- Mg₃Sc₂ (R3̄m, no. 166): TM computed band gap 0.00 eV